Calculated properties

According to r2SCAN, orthorhombic MoMnC (Fdd2, No. 43) has a rigidity modulus of 115 GPa and an elastic modulus (E) of 288 GPa. At the r2SCAN level, monoclinic Mn₂₂RuB₆ (Cm, No. 8) shows a rigidity modulus of 101 GPa and an elastic modulus (E) of 238 GPa. At the r2SCAN level, Ba3Sn4Ge2 (C2/m) shows a rigidity modulus of 24 GPa and an elastic modulus (E) of 59 GPa. According to r2SCAN, trigonal K₃BaY₃Te₇ (P3m1, No. 156) has a rigidity modulus of 17 GPa and an elastic modulus (E) of 43 GPa. At the r2SCAN level, monoclinic MgNiTi₄N₆ (P2₁/m, No. 11) shows a rigidity modulus of 93 GPa and an elastic modulus (E) of 246 GPa. At the r2SCAN level, orthorhombic SrMoN₂ (Pna2₁, No. 33) shows a rigidity modulus of 32 GPa and an elastic modulus (E) of 86 GPa. At the LDA level, orthorhombic YPtGe (Pnma, No. 62) shows a rigidity modulus of 62 GPa and an elastic modulus (E) of 164 GPa. At the MS2 level, orthorhombic PdAu₂ (Immm, No. 71) shows a rigidity modulus of 44 GPa and an elastic modulus (E) of 123 GPa. At the r2SCAN+U level, tetragonal NiGe₂O₆ (P4₂/mnm, No. 136) shows a rigidity modulus of 134 GPa and an elastic modulus (E) of 342 GPa. According to r2SCAN+rVV10, rhombohedral BaMgAsF (R3̄m, No. 166) has a rigidity modulus of 32 GPa and an elastic modulus (E) of 81 GPa. According to r2SCAN, HgIn2GeAs4 (I-42m) has a rigidity modulus of 30 GPa and an elastic modulus (E) of 76 GPa. According to r2SCAN, cubic Ti₄MoNi₃ (Im3̄m, No. 229) has a rigidity modulus of 63.1 GPa and an elastic modulus (E) of 169 GPa. According to r2SCAN, Cr2TiN2 (C2/m) has a rigidity modulus of 130 GPa and an elastic modulus (E) of 316 GPa. At the r2SCAN+rVV10 level, triclinic La₂YB₃N₆ (P1̄, No. 2) shows a rigidity modulus of 58 GPa and an elastic modulus (E) of 153 GPa. At the r2SCAN level, orthorhombic Lu₃Fe₆Ge₂SiC₃ (Cmcm, No. 63) shows a rigidity modulus of 80 GPa and an elastic modulus (E) of 202 GPa. At the r2SCAN+rVV10 level, monoclinic ThTe₂I₂ (C2/m, No. 12) shows a rigidity modulus of 10 GPa and an elastic modulus (E) of 25 GPa. According to r2SCAN+U, monoclinic LiCuMgCrO₄ (P2/m, No. 10) has a rigidity modulus of 89 GPa and an elastic modulus (E) of 224 GPa. According to r2SCAN, Ca2PdWO6 (P21/c) has a rigidity modulus of 64 GPa and an elastic modulus (E) of 167 GPa. At the r2SCAN+rVV10 level, Tl3GaSb4 (P-43m) shows a rigidity modulus of 20 GPa and an elastic modulus (E) of 51 GPa. According to r2SCAN, orthorhombic ordered TiGe₀.₅Si₀.₅ (Pmc2₁, No. 26) has a rigidity modulus of 92 GPa and an elastic modulus (E) of 228 GPa. At the r2SCAN+U level, monoclinic V₃O₄ (C2/c, No. 15) shows a rigidity modulus of 89 GPa and an elastic modulus (E) of 223 GPa. According to r2SCAN+rVV10, SrPd2Bi (Pmmn) has a rigidity modulus of 17 GPa and an elastic modulus (E) of 46 GPa. According to r2SCAN, NaCrP2S6 (Fdd2) has a rigidity modulus of 14 GPa and an elastic modulus (E) of 34 GPa. At the r2SCAN+U level, monoclinic KSr₂Ni₂O₆ (C2, No. 5) shows a rigidity modulus of 58 GPa and an elastic modulus (E) of 149 GPa.